Computed values

crystal	symmetry	case	theory	remark	net magnetic moment μ [Bohr magnetons per atom]
Hf3Ru2Pd	-	film, in (101) orientation,, about 12 Å thick ({310} on the underlying cubic axes), with Fe for the outermost Ru	HSE06 hybrid DFT	-	0.08
cubic MoMnAs	F-43m	(110) face, 5.9 Å film	PBEsol+SOC	doubtful	0.37
Ir6CoGa5	Immm	(001) surface, 6.4 Å film	HSE06 hybrid DFT	-	0.22
CuC4N6	P42/mnm	-	PBEsol+SOC	-	0.09
orthorhombic CoFe3Ni8	Fmmm	-	DFT (PBEsol)	-	1.24
monoclinic V2Pd5	C2/c	(001) face, 10.5 Å film	DFT (PBEsol)	-	0.24
orthorhombic V2NbWTe8	Pmm2	-	rVV10	-	0.15
tetragonal Ba2Fe2OSe2F2	I4/mmm	(100) face, 8.2 Å film	HISS	-	0.86
rhombohedral MgCoO3	R-3	-	SCAN+rVV10	-	0.20
orthorhombic FeGeOS	P212121	(010) face, 7.2 Å film	DFT (PBEsol)	-	0.48
monoclinic TbH2O2Cl	P21/m	(010) face, 3.6 Å film	HSE03	not the ground state	1.00
Fe6PtPdNi2	P4mm	(110) surface, 7.5 Å film	DFT (PBEsol)	-	1.90
rhombohedral Pd2NiAu	R-3m	(11-20) face, 9.6 Å film	r2SCAN meta-GGA	-	0.37
monoclinic Fe10Si	C2/m	(100) face, 5.0 Å film	DFT (PBEsol)	-	2.35
tetragonal Pd2Ni	I4/mmm	(100) face, 6.8 Å film	DFT (PBEsol)	-	0.54
CoPt	-	(10-10) film, about 9 Å thick, with Ni for the outermost Pt	r2SCAN meta-GGA	-	1.25